crystal, space group, theory, resistivity times mean free path along worst axis [×10⁻¹⁶ Ω m²]
GeSnTb, "Cmcm, orthorhombic", DFT-r2SCAN, 31.3
LaMg3Zn2, "C2/m, monoclinic", DFT-r2SCAN, 23.7
AlAuSr, "P4/nmm, tetragonal", DFT-r2SCAN, 70.7
Ba5LaS6, "C2/m, monoclinic", r2SCAN+rVV10, 54.3